Computed values

α-cristobalite SiO2(101) with 4.9 single silanols per nm², band of the C-H stretch of CH bonded to two C and Hf (mixed with the O-H stretch of hydrogen-bonded OH bonded to Si; 11 modes per cell) at the reacting site after the step O-Hf(C5H5)2Cl* + H2O → O-Hf(C5H5)2(OH)* + HCl (earlier: HfCp2Cl2 binds at O-H and loses Cl as HCl), 1.6 nm² cell by PBEsol (remark: not checked against measurements; another conformer than in r2SCAN+rVV10; the product may have lower forms) → IR band intensity per simulation cell (electric field along the surface normal) 330 km/mol